Calculations on a zinc dopant on a silver site in Ag₂HgSe₂ (#2) (site fraction 1/14) with HSE06 hybrid DFT yield a theoretical widest gap near the Fermi level of 1.021 eV and a theoretical gap between filled and empty levels of 0.000 eV.

Calculations on gadolinium orthovanadate (GdVO₄) (#141) with PBEsol+SOC yield a theoretical widest gap near the Fermi level of 2.907 eV and a theoretical gap between filled and empty levels of 2.907 eV.